cubic Sr2ZrSnO6 [Fm-3m, cubic]
functional: rigid-ion Morse (force field)
volume: 14 Å³/atom

orthorhombic Zr3TiN2 [Amm2, orthorhombic], (010)-oriented surface, thickness t = 15.4 Å
functional: r2SCAN meta-GGA
density of states within about 0.2 eV of the Fermi energy: 0.699 states/eV per atom